Calculated properties

Cs2TiF6 (space group Fm-3m) by B3PW91 → optical absorption threshold at 10 per micron 7.661 eV, R(589 nm) 3.948 %, refractive index at 589 nm 1.496, extinction coefficient κ (λ = 589 nm) 0.000, refractive index at 193 nm 1.667, extinction coefficient κ (λ = 193 nm) 0.000
CaMg2NBi (space group P4/mmm, #123), cell parameters taken from CaMg2NSb by MN15 → optical absorption threshold at 10 per micron 2.259 eV, R(589 nm) 32.30 %, refractive index at 589 nm 3.629, extinction coefficient κ (λ = 589 nm) 0.113, refractive index at 193 nm 2.047, extinction coefficient κ (λ = 193 nm) 2.500
TiLi2F6 (space group Fm-3m, #225) by HSE06 → optical absorption threshold at 10 per micron 7.401 eV, R(589 nm) 3.614 %, refractive index at 589 nm 1.470, extinction coefficient κ (λ = 589 nm) 0.000, refractive index at 193 nm 1.692, extinction coefficient κ (λ = 193 nm) 0.000
SrMg2As2 (space group I4/mmm) by HSE06 → optical absorption threshold at 10 per micron 2.538 eV, R(589 nm) 31.20 %, refractive index at 589 nm 3.531, extinction coefficient κ (λ = 589 nm) 0.044, refractive index at 193 nm 1.304, extinction coefficient κ (λ = 193 nm) 2.391
YAuO2 (space group R-3m) by mBJ → optical absorption threshold at 10 per micron 3.378 eV, R(589 nm) 15.50 %, refractive index at 589 nm 2.299, extinction coefficient κ (λ = 589 nm) 0.000, refractive index at 193 nm 2.086, extinction coefficient κ (λ = 193 nm) 0.657
HgCs2Te2 (space group I4/mmm, #139) by GW (G0W0@PBEsol) → optical absorption threshold at 10 per micron 4.078 eV, R(589 nm) 10.57 %, refractive index at 589 nm 1.963, extinction coefficient κ (λ = 589 nm) 0.000, refractive index at 193 nm 1.405, extinction coefficient κ (λ = 193 nm) 0.786
BiPbO2I (space group I4mm, #107) by PBEsol → optical absorption threshold at 10 per micron 2.550 eV, R(589 nm) 28.88 %, refractive index at 589 nm 3.322, extinction coefficient κ (λ = 589 nm) 0.053, refractive index at 193 nm 1.778, extinction coefficient κ (λ = 193 nm) 1.908
RbYO2 (space group R-3m, #166) by EV93 → optical absorption threshold at 10 per micron 4.709 eV, R(589 nm) 9.740 %, refractive index at 589 nm 1.903, extinction coefficient κ (λ = 589 nm) 0.076, refractive index at 193 nm 2.093, extinction coefficient κ (λ = 193 nm) 0.823
LiRhSe2 (space group R-3m) by r2SCAN → optical absorption threshold at 10 per micron 1.315 eV, R(589 nm) 42.96 %, refractive index at 589 nm 3.724, extinction coefficient κ (λ = 589 nm) 1.948, refractive index at 193 nm 2.146, extinction coefficient κ (λ = 193 nm) 1.777
Bi3O4Br (space group P4/mmm, #123) by evGW0@r2SCAN → optical absorption threshold at 10 per micron 3.868 eV, R(589 nm) 18.50 %, refractive index at 589 nm 2.509, extinction coefficient κ (λ = 589 nm) 0.000, refractive index at 193 nm 2.663, extinction coefficient κ (λ = 193 nm) 1.526
Mg2CaNAs (space group P4/mmm, #123) by r2SCAN → optical absorption threshold at 10 per micron 1.804 eV, R(589 nm) 29.85 %, refractive index at 589 nm 3.289, extinction coefficient κ (λ = 589 nm) 0.599, refractive index at 193 nm 1.302, extinction coefficient κ (λ = 193 nm) 2.021
MgRbCsSe2 (space group I-4m2, #119) by HSE06 → optical absorption threshold at 10 per micron 3.139 eV, R(589 nm) 14.68 %, refractive index at 589 nm 2.242, extinction coefficient κ (λ = 589 nm) 0.003, refractive index at 193 nm 1.602, extinction coefficient κ (λ = 193 nm) 1.024